DFT results

formula & case & functional & remark & result \\
\hline
gaseous Mo(PhEt)2 & name: bis(ethylbenzene)molybdenum & B2GP-PLYP-D3(BJ)//ωB97X-D3(BJ) & not checked against measurements & vertical ionization potential 5.31 eV; adiabatic ionization potential 5.34 eV \\
gaseous SiHMe & name: hydrido(methyl)silicon & ωB97M-V//ωB97X-D3(BJ) & not checked against measurements & vertical ionization potential 8.70 eV; adiabatic ionization potential 8.30 eV; vertical EA 0.53 eV; first VDE of the corresponding monoanion 0.64 eV \\
gaseous B(SMe)3 & name: tris(methanethiolato)borane & r²SCAN-D4//ωB97X-D3(BJ) & not checked against measurements & vertical ionization potential 8.40 eV; adiabatic ionization potential 8.29 eV \\
gaseous Sb(CF3) & name: (trifluoromethyl)antimony & r²SCAN-D4//ωB97X-D3(BJ) & not checked against measurements & vertical ionization potential 9.14 eV; adiabatic ionization potential 9.04 eV; vertical EA 1.67 eV; EA_adiab 1.79 eV; first VDE of the corresponding monoanion 1.84 eV \\